[r2SCAN+rVV10] W2MoVTe8 (space group #156), Sb-for-Te substitution (site 3 of 8), substituted fraction x = 1/24: calculated max. energy gap near E_F = 0.246 eV, calculated ε(lowest unoccupied) − ε(highest occupied) = 0.246 eV
[rev-vdW-DF2] In2CoNiSb2 (space group #160): density of states N(E) averaged over approximately E_F ± 0.2 eV = 0.388 states/eV per atom